Simulation summary

With hybrid DFT (HSE06), we obtain for the (01-15) surface plane of Hf<sub>2</sub>Ru<sub>3</sub>Sb<sub>2</sub> (space group R3m, no. 160) (Sb-terminated, with Ru beneath, from the bulk band edges) an ionization energy of 4.19 eV.
With DFT (r2SCAN), we obtain for the (0001) surface of VFe4AlSi2 (space group R-3m) (ending in half a plane of Fe over Si, from the bulk band edges) an ionization energy of 4.44 eV.
With DFT (r2SCAN), we obtain for the (10-10) surface plane of FeGaNd<sub>3</sub>Se<sub>7</sub> (space group P6<sub>3</sub>, no. 173) (terminated by half a plane of Fe, with Se, Se, Se, Nd, Nd, Se, GaSe, Nd, Se, Se, Se, Se, Nd, GaSe, Se, Nd, Nd, Se, Se, Se, 2 Fe and Se beneath, from the bulk band edges) (remark: 4f levels left out) an ionization energy of 5.06 eV.
Calculations on the (010) surface plane of BaF<sub>7</sub>FeMn (space group P2<sub>1</sub>/c, no. 14) (F-terminated, with F beneath, from the bulk band edges) with r2SCAN+U yield an ionization energy of 6.26 eV.
Calculations on the (10-11) surface of Ba4HfO6 (space group R-3c) (ending in Ba over O, from the bulk band edges) with DFT (r2SCAN) yield an ionization energy of 3.98 eV.
With hybrid DFT (HSE06), we obtain for the (001) surface plane of O<sub>9</sub>S<sub>2</sub>Sb<sub>2</sub> (space group P4<sub>1</sub>2<sub>1</sub>2, no. 92) (O-terminated, with SbO beneath, from the bulk band edges) an ionization energy of 7.74 eV.
Calculations on the (010) surface plane of Br<sub>3</sub>CsTi (space group C2/m, no. 12) (terminated by half a plane of Br, with CsTiBr beneath, from the bulk band edges) with r2SCAN+U+rVV10 yield an ionization energy of 4.83 eV.
With hybrid DFT (HSE06), we obtain for the (100) surface plane of B<sub>4</sub>S<sub>7</sub>Sn (space group Pmn2<sub>1</sub>, no. 31) (SnS-terminated, with BS<sub>2</sub> beneath, from the bulk band edges) an ionization energy of 5.58 eV.
Calculations on the (01-15) surface plane of rhombohedral K<sub>2</sub>O<sub>3</sub>Sn<sub>2</sub> (terminated by half a plane of KO, with Sn beneath, from the bulk band edges) with DFT (r2SCAN) yield an ionization energy of 3.33 eV.
With r2SCAN+U, we obtain for the (10-14) surface plane of NiO<sub>8</sub>Se<sub>2</sub>Sr (space group R-3, no. 148) (O-terminated, with O and O beneath, from the bulk band edges) an ionization energy of 8.00 eV.
Calculations on the (10-10) surface of CdI2-type MgI2 (space group P-3m1) (ending in I over Mg, from the bulk band edges) with r2SCAN+rVV10 yield an ionization energy of 6.95 eV.
Calculations on the (001) surface plane of As<sub>4</sub>BeGe<sub>2</sub>Zn (space group I-4, no. 82) (terminated by half a plane of As, with ZnGe beneath, from the bulk band edges) with hybrid DFT (HSE06) yield an ionization energy of 5.33 eV.
Calculations on the (001) surface plane of bismuth telluride (space group C2/m, no. 12) (terminated by 2 Te, with Bi beneath, from the bulk band edges) with hybrid DFT (HSE06) yield an ionization energy of 5.31 eV. When Bi2Te3 (R-3m) is measured, the ionisation energy is 5.3 eV (photoemission threshold).
Calculations on the (0001) surface plane of O<sub>6</sub>SnSrTe (space group P312, no. 149) (terminated by half a plane of Sr, with 3 O beneath, from the bulk band edges) with hybrid DFT (HSE06) yield an ionization energy of 5.97 eV.
Calculations on the (010) surface plane of GaLaOSe<sub>2</sub> (space group Pca2<sub>1</sub>, no. 29) (Se-terminated, with Ga beneath, from the bulk band edges) with DFT (r2SCAN) yield an ionization energy of 6.95 eV.
Calculations on the (001) surface plane of As<sub>4</sub>Cd<sub>2</sub>GeSi (space group I-4, no. 82) (terminated by half a plane of As, with CdGe beneath, from the bulk band edges) with hybrid DFT (HSE06) yield an ionization energy of 5.33 eV.
Calculations on the (210) surface plane of F<sub>3</sub>Mg<sub>3</sub>N (space group Pm-3m, no. 221) (MgF<sub>2</sub>-terminated, with Mg<sub>2</sub>NF beneath, from the bulk band edges) with DFT (r2SCAN) yield an ionization energy of 5.89 eV.
Calculations on the (11-1) surface plane of AlGa<sub>3</sub>N<sub>4</sub> (space group Cm, no. 8) (GaAlN<sub>2</sub>-terminated, with Ga<sub>2</sub>N<sub>2</sub> beneath, from the bulk band edges) with DFT (r2SCAN) yield an ionization energy of 5.98 eV.
Calculations on the (102) surface plane of kesterite copper zinc germanium selenide (Cu<sub>2</sub>ZnGeSe<sub>4</sub>-terminated, with Cu<sub>2</sub>ZnGeSe<sub>4</sub> beneath, from the bulk band edges) with DFT (r2SCAN) yield an ionization energy of 5.30 eV.
With r2SCAN+U, we obtain for the (001) surface plane of AlF<sub>5</sub>Mn (space group Cmcm, no. 63) (terminated by half a plane of AlF, with 2 F beneath, from the bulk band edges) an ionization energy of 9.01 eV.
Calculations on the (011) surface plane of HgC<sub>4</sub>N<sub>3</sub>H<sub>5</sub>Cl<sub>2</sub> (space group P2<sub>1</sub>/m, no. 11) (H-terminated, with NH<sub>2</sub>, HCl (out of HCl<sub>2</sub>) and C<sub>3</sub>N beneath, from the bulk band edges) with r2SCAN+rVV10 yield an ionization energy of 5.89 eV.
Calculations on the (110) surface plane of holmium stannate (space group Fd-3m, no. 227) (terminated by half a plane of O, with half a plane of HoSn, half a plane of O and HoSnO<sub>3</sub> beneath, from the bulk band edges) with hybrid DFT (HSE06) (remark: 4f levels left out) yield an ionization energy of 7.15 eV.
Calculations on the (20-1) surface of monoclinic Dy2O3 (space group C2/m) (ending in O over O and 2 Dy, from the bulk band edges) with hybrid DFT (HSE06) (remark: 4f levels left out) yield an ionization energy of 7.23 eV.
With hybrid DFT (HSE06), we obtain for the (001) surface plane of orthorhombic perovskite scandium aluminate (O-terminated, with 2 O and Sc beneath, from the bulk band edges) an ionization energy of 7.35 eV.